Calculated properties

luzonite-type InGa<sub>3</sub>As<sub>4</sub>, neutral Ga vacancy (VGa), cell size N<sub>atoms</sub> = 32; LDA (remark: doubtful: the moment doesn't fit the electron count, so bands are partly filled on this k-mesh); total spin moment m<sub>s</sub> of the cell 1.457 μB; maximum local spin moment 0.182 μB
rock-salt YAs (space group Fm-3m), substitutional Ge on the As site (GeAs), site fraction 1/16; r²SCAN; a-axis length 5.828 Å; ⟨d⟩ from the doped site to its 6 NNs 2.910 Å; per-atom volume change ΔV/V<sub>0</sub> 0.111 %
monoclinic SnGeSi<sub>2</sub>O<sub>8</sub> (space group C2/m), neutral Si vacancy (VSi), vs. pure elements, 36 atoms/cell; MACE-MPA-0 (machine-learned potential); formation energy 12.7 eV
PtGe4 (space group P4/nbm), (001) surface, 9.7 Å film; GGA-PBEsol; surface formation energy 0.6 J m⁻²